{"formula": "aqueous [WO2F3(OH)]²⁻/³⁻ couple", "xc": "PBE0-D3(BJ)/SMD//B3LYP-D4 with no outer waters and a literature proton hydration energy", "remark": "the same calculation in ωB97M-V/SMD missed its lab check; the method's mean absolute error on like measurements is 0.38 V", "standard reduction potential vs. SHE [V]": -2.23}
{"formula": "a-InGaZnO (In:Ga:Zn = 1:4:1)", "case": "Zn atom (bonded to 4 O; 3.37 Å from the defect) at interstitial H (charge +1; as a hydroxyl; nearest metals Ga at 2.4 Å, Zn at 2.5 Å, In at 2.6 Å, In at 2.8 Å and Zn at 3.4 Å)", "xc": "r²SCAN", "remark": "such values missed their lab check; a learned potential made the glass", "QCC C_Q for Zn-67 [MHz]": 30.1, "EFG tensor asymmetry": 0.40}
{"formula": "tetragonal SrTiO3", "sg": "I4/mcm", "case": "Co-on-Ti substitution, charge 0, spin 1/2, about C1 symmetry, nucleus: Ti with 6 O at 1.89 to 2.04 Å, 3.89 Å from the atom with the most spin", "xc": "HSE", "remark": "some of the distortion may be the host's own", "Voronoi atomic spin population ρ [electrons]": -0.002, "PAW-sphere p spin population of the atom [electrons]": -0.002}
{"formula": "A-La2O3", "case": "Al-on-La substitution neighboring an Al-on-La substitution, charge 0, Ci but nearly C2h symmetry", "xc": "RPBE at r²SCAN's lattice", "d_avg(Al–O) for the second of two defect Al atoms (3 O neighbors) [Å]": 1.795, "mean Al–O distance (one Al of the defect pair to 3 O neighbours) [Å]": 1.795}
{"formula": "NiSi(010) surface step SiICH2CHCH2(ad) → SiCH2CHCH2(ad) + I(ad) (Ni/Si-terminated, cell edges b < a < c)", "xc": "RPBE//rev-vdW-DF2", "energy barrier for the surface reaction from the adsorbed initial state [eV]": 0.20}
{"formula": "lone V ad-atom on Au(111)", "xc": "transition-state theory on r²SCAN+rVV10", "remark": "this method missed its lab check on barriers; the prefactor is assumed, and may be tenfold off", "kex per path, adatom ↔ surface atom (T = 25 °C) [s⁻¹]": 4400, "kex per path, adatom ↔ surface atom (T = 100 °C) [s⁻¹]": 250000, "kex per path, adatom ↔ surface atom (T = 250 °C) [s⁻¹]": 2.6e+07, "kex per path, adatom ↔ surface atom (T = 400 °C) [s⁻¹]": 3.4e+08}
{"formula": "HCHO adsorbed on Al-terminated D023-ZrAl3(110)", "xc": "detailed balance with unit sticking on optB88-vdW//rev-vdW-DF2", "remark": "the same calculation in rev-vdW-DF2 missed its lab check on binding energies", "lg(k_des/s⁻¹) at T = 200 °C": -3.1, "lg(k_des/s⁻¹) at T = 300 °C": 0.3, "lg(k_des/s⁻¹) at T = 400 °C": 2.6}
{"formula": "interstitial-type Ga defect near the boundary of non-crystalline Al2O3 on non-crystalline InGa3Zn2O8", "case": "1.8 Å past interface 1 into the amorphous InGa3Zn2O8, for q = +3 bound to 4 O, for q = +1 bound to 3 O + 1 Zn", "xc": "HSE", "remark": "one site in one model; one charge is only metastable; the glass itself may hold the carrier; includes a wider rearrangement of the stack; not converged with the cell's size; an unsure charge correction; its depth differs with its charge; this method missed its lab check", "thermodynamic transition level ε(+3/+2) relative to the valence band maximum of amorphous InGa3Zn2O8 [eV]": 3.42, "(+3/+2) charge transition level below the CBM of amorphous InGa3Zn2O8 [eV]": -0.56, "thermodynamic transition level ε(+3/+2) relative to the valence band maximum of amorphous Al2O3 [eV]": 3.17, "(+3/+2) charge transition level below the CBM of amorphous Al2O3 [eV]": 2.27}
{"formula": "rutile (TiO2)", "case": "vanadium-on-Ti substitution, spin state with total moment 0 μB for defect charge +1 and 1 μB for defect charge 0", "xc": "r²SCAN", "remark": "depends on the cell's size; the host also self-traps holes; such barriers missed their lab check, and real ones can be far lower", "classical barrier to hole trapping by the defect in charge state 0, from configuration-coordinate curves [eV]": 0.08}
{"formula": "rhombohedral Li1 O3 Ta1", "sg": "R3c", "case": "LiNbO3-type phase, biaxial tension in (11-20), εxx = εyy, σzz = 0, z normal to the plane", "xc": "GGA-PBEsol", "remark": "the structure may change to another form before the highest stress; past the first instability in r2SCAN", "mean in-plane Cauchy stress at a biaxial strain of 17% [GPa]": 15.8, "mean in-plane Cauchy stress at a biaxial strain of 18% [GPa]": 13.4}
{"formula": "fluorite CaF2", "case": "interstitial F neighboring the Ca vacancy, q = -1, C3v", "xc": "r²SCAN", "remark": "the structure may be metastable in r2SCAN", "F–F bond length at the defect [Å]": 1.412, "total spin moment m_spin [μB]": 0}
{"formula": "gaseous VEt4", "case": "name: tetraethylvanadium", "xc": "ωB97M-V without VV10//ωB97X-D3(BJ)", "remark": "not checked against measurements", "average static electronic dipole polarizability [Å^3]": 22.0}
{"formula": "beta-Si3N4", "sg": "P63/m", "case": "K on Si's site, charge -3, K relaxed off the site, like an interstitial beside a vacancy, no free-carrier scattering, 1e20 defects/cm³, averaged over directions", "xc": "r²SCAN + T-matrix and Boltzmann transport", "remark": "this method missed its lab check on dopants that give free carriers; this method makes the pure crystal's conductivity far too high; rough, as a distortion around the defect is nearly unstable", "κL (300 K, defect mass perturbation only) [W/m·K]": 190}
{"formula": "zincblende InP", "case": "Cl-on-P substitution, uncharged, Cl shifted off its lattice site, akin to an interstitial next to a vacancy, 1E20 defects per cm³, temperature 300 K, relaxation-time approx.", "xc": "PBEsol (partly with r²SCAN force constants) + T-matrix and Boltzmann transport", "remark": "the same calculation in r2SCAN missed its lab check; rough, as an atom is too loosely held to be harmonic", "frequency below which phonons carry 50% of the heat [THz]": 0.74, "MFP below which phonons contribute 50% of the lattice thermal conductivity [nm]": 230}
{"formula": "N on O's site near the interface of amorphous SiO2 on amorphous InGaZnO4", "case": "3.0 Å into the amorphous InGaZnO4 from interface 1", "xc": "HISS", "remark": "one site in one model; the glass itself may hold the carrier; includes a wider rearrangement of the stack; an unsure charge correction; the same calculation in HSE06 missed its lab check", "thermodynamic transition level ε(+5/-1) relative to the valence band maximum of amorphous InGaZnO4 [eV]": 2.82}
{"formula": "a free-standing (111) film of 6 cation layers cut from polar orthorhombic (Pca21) HfO2", "case": "polar axis c, with 1 × (OH⁻ added on the positive face and H⁺ added on the negative face), doped with 2 N for O and 1 O vacancy per 45 Å² cell, dopants in the middle layers", "xc": "PBEsol on r²SCAN+rVV10 geometries", "remark": "not checked against measurements; the doped film is only metastable; sensitive to the arrangement of H; its sign can depend on which middle layer the dopants took", "change in vacuum-level offset upon doping (positive-polarization face minus negative-polarization face) [eV]": 0.10}
{"formula": "the reaction Ir(CH2CHCHCH2)(Cp)* → Ir(cyclo[CCHCHCHCH])(CH2CHCHCH2)* + H* on Ir(111) precovered with 7.4 O per nm²", "case": "1.61 nm² cell", "xc": "rev-vdW-DF2", "C-H separation at the saddle point for the dissociating bond [Å]": 1.65, "ν‡ (magnitude of the imaginary frequency, fixed slab) [cm⁻¹]": 789, "Q_ads^TS (Bader, net) [e]": 0.38, "zero-point energy correction to the forward activation energy [eV]": -0.15}
{"formula": "amorphous In-Ga mixed oxide with a molar In-to-Ga ratio of 3:1", "case": "In atom (with a share of the trapped electrons; neighbours O at 2.06, 2.10, 2.24 and 2.32 Å; nearest metal In at 2.66 Å; 5.21 Å from the defect) at interstitial H (charge -1; as a hydroxyl; nearest metals In at 2.5 Å, In at 2.5 Å, In at 2.8 Å, In at 3.0 Å and In at 3.3 Å)", "xc": "LAK ΔSCF on r²SCAN geometries", "remark": "not checked against measurements; a learned potential made the glass; it may ionize in a larger cell; metals trap two of the electrons, and in HSE06 such forms are almost never as stable as charge +1; includes a lasting rearrangement of the glass; without the cell's charged background, about 0.2 eV higher per unit of positive charge", "In 3d core-level binding energy shift relative to the In average in the defect-free film [eV]": -0.41}
{"formula": "glassy MgSiO3", "case": "one He atom, min.-energy site, 1 cell, d(center–nearest atom) = 2.64 Å in pristine glass, min. contact d(He···O) = 2.67 Å", "xc": "PBE0-D3(BJ) on r²SCAN+rVV10 geometries", "remark": "not checked against measurements; a learned potential made the glass", "insertion energy (from the gas phase, negative when bound) [eV]": 0.02}
{"formula": "α-cristobalite SiO2(101) surface with 4.9 single silanol groups per nm²", "case": "band of the O-H stretch of weakly hydrogen-bonded OH bonded to Si (the higher in wavenumber of 2 such; one mode per cell) at the reacting site before the step O-SiMe3* + AlMe2(OiPr) → O-AlMe(OiPr)* + SiMe4 (earlier: SiMe3(NMe2) binds at O-H and loses NMe2 as HNMe2), 1.6 nm² supercell", "xc": "GGA-PBEsol", "remark": "such values missed their lab check in r2SCAN+rVV10", "band position (harmonic approximation) [cm⁻¹]": 3601}
{"formula": "diamond cubic Si", "sg": "Fd-3m", "case": "Au on Si's site next to interstitial Na, charge -1, spin 1/2, about C1 symmetry, nucleus: Si with 4 Si at 2.35 to 2.36 Å, 5.89 Å from the atom with the most spin", "xc": "r²SCAN on HSE06 geometries", "remark": "the isotropic part lacks core polarization", "Fermi-contact hyperfine coupling a for silicon-29 [MHz]": -23.0, "axial spin-dipolar term b of the ²⁹Si A-tensor (A∥ = a_iso + 2b) [MHz]": -3.61}
{"formula": "baddeleyite (ZrO2)", "case": "O vacancy neighboring a Si-on-Zr substitution, defect charge +1, S = 1/2, O position (3 × Zr, d_avg = 2.09 Å), ~C1 point symmetry", "xc": "r²SCAN on HSE06 geometries", "remark": "this charge is never the stable one", "summed spin population Σρ(O) [electrons]": 0.30, "summed spin population Σρ(Si) [electrons]": 0.01, "summed spin population Σρ(Zr) [electrons]": 0.69}
{"formula": "hexagonal Si3 Ti5", "sg": "P63/mcm", "case": "Rh(i) migration", "xc": "optB86b-vdW on r²SCAN geometries", "remark": "not checked against measurements; a structure wasn't relaxed in its final electronic state", "energy barrier for migration parallel to [001] [eV]": 0.57, "Em (3D) [eV]": 2.70, "solution energy at the highest saddle point, relative to bulk Rh [eV]": 0.81}
{"formula": "reaction Ni(tmeda)Cl2* → Ni(CH3N(CH2)CH2CH2N(CH3)CH3)Cl2* + H* on Al/Ni-terminated NiAl(110) precovered with 7.3 CH3 per nm²", "case": "1.64 nm² cell, tmeda: tetramethylethylenediamine", "xc": "harmonic transition-state theory on RPBE//rev-vdW-DF2", "remark": "may be too fast, as any rise to the separated fragments isn't counted; may be bound too weakly, as this method favours another spin; further bonds break past the saddle; the reactant is unbound in this method, so this means little", "log₁₀ of the forward rate constant kf (s⁻¹) at 200 °C": -0.7, "log₁₀ of the forward rate constant kf (s⁻¹) at 300 °C": 1.7, "log₁₀ of the forward rate constant kf (s⁻¹) at 400 °C": 3.4}